Simulation summary

[r²SCAN+rVV10] Li₃N₁₂H₃₆AsSe₄ in #217: mean Bader basin volume (Li) = 3.4 Å³, mean Bader basin volume (As) = 17.1 Å³, mean Bader basin volume (N) = 18.3 Å³, mean Bader basin volume (H) = 4.0 Å³, mean Bader basin volume (Se) = 36.8 Å³
[DFT-r2SCAN] TiRhPtCu in Pmmm: mean Bader basin volume (Ti) = 8.9 Å³, mean Bader basin volume (Rh) = 16.4 Å³, mean Bader basin volume (Pt) = 18.8 Å³, mean Bader basin volume (Cu) = 11.1 Å³
[DFT-r2SCAN] Ca3Ni4Ga7 in C2/m: mean Bader basin volume (Ca) = 12.9 Å³, mean Bader basin volume (Ni) = 17.2 Å³, mean Bader basin volume (Ga) = 18.2 Å³
[DFT-r2SCAN] Zn₃Cu₂Pd₄ in #164: mean Bader basin volume (Pd) = 16.2 Å³, mean Bader basin volume (Cu) = 11.4 Å³, mean Bader basin volume (Zn) = 11.5 Å³
[DFT-r2SCAN] NiFeLaAs₂ in #119: mean Bader basin volume (La) = 22.1 Å³, mean Bader basin volume (Fe) = 12.3 Å³, mean Bader basin volume (Ni) = 13.2 Å³, mean Bader basin volume (As) = 21.7 Å³
[r²SCAN+rVV10] SeCl₃AsF₆ in #14: mean Bader basin volume (As) = 5.0 Å³, mean Bader basin volume (Se) = 15.3 Å³, mean Bader basin volume (Cl) = 29.4 Å³, mean Bader basin volume (F) = 14.9 Å³
[DFT-r2SCAN] Co₁₂Gd₂P₇ in #174: mean Bader basin volume (Gd) = 14.6 Å³, mean Bader basin volume (Co) = 10.4 Å³, mean Bader basin volume (P) = 13.9 Å³
[r²SCAN+rVV10] FeTc2O8 in C2/m: mean Bader basin volume (Fe) = 7.9 Å³, mean Bader basin volume (Tc) = 10.9 Å³, mean Bader basin volume (O) = 15.8 Å³
[DFT-r2SCAN] Rh₆Ti₂H in #225: mean Bader basin volume (Ti) = 9.0 Å³, mean Bader basin volume (Rh) = 15.6 Å³, mean Bader basin volume (H) = 2.3 Å³
[DFT-r2SCAN] OsGaO₄ in #109: mean Bader basin volume (Ga) = 7.0 Å³, mean Bader basin volume (Os) = 10.7 Å³, mean Bader basin volume (O) = 11.2 Å³
[DFT-r2SCAN] TiVC in I-42d: mean Bader basin volume (Ti) = 10.9 Å³, mean Bader basin volume (V) = 11.9 Å³, mean Bader basin volume (C) = 13.1 Å³
[DFT-r2SCAN] PaCrPdO₆ in #163: mean Bader basin volume (Pd) = 11.2 Å³, mean Bader basin volume (Cr) = 7.8 Å³, mean Bader basin volume (Pa) = 15.2 Å³, mean Bader basin volume (O) = 11.6 Å³
[r²SCAN+rVV10] HgFr₂Se₂ in #55: mean Bader basin volume (Fr) = 44.1 Å³, mean Bader basin volume (Hg) = 38.6 Å³, mean Bader basin volume (Se) = 41.4 Å³
[DFT-r2SCAN] Ga₄PtRh₃La₂ in #115: mean Bader basin volume (La) = 21.1 Å³, mean Bader basin volume (Rh) = 21.6 Å³, mean Bader basin volume (Pt) = 22.7 Å³, mean Bader basin volume (Ga) = 14.9 Å³
[r²SCAN+U+rVV10] WCsOBr₄ in #5: mean Bader basin volume (Cs) = 35.7 Å³, mean Bader basin volume (W) = 12.5 Å³, mean Bader basin volume (O) = 14.2 Å³, mean Bader basin volume (Br) = 35.4 Å³
[DFT-r2SCAN] Ir₂Ni₅Co in #55: mean Bader basin volume (Co) = 9.8 Å³, mean Bader basin volume (Ni) = 10.2 Å³, mean Bader basin volume (Ir) = 16.3 Å³